DFT results

TiOCl (space group Pmmn); r2SCAN+D4; E_f: -2.68 eV/atom [measured: formation enthalpy -2.663 eV/atom (298 K)]